DFT results

BaMn(CO3)2 [R-3c] | r2SCAN | enthalpy of formation -2.08 eV per atom
EuBO$_{3}$ [P2$_{1}$2$_{1}$2$_{1}$, No. 19] | r2SCAN | enthalpy of formation -2.95 eV per atom
PdBeF$_{6}$ [R$\bar{3}$, No. 148] | r2SCAN | enthalpy of formation -2.10 eV per atom
CrSBr [I41md] | PBE | enthalpy of formation -0.72 eV per atom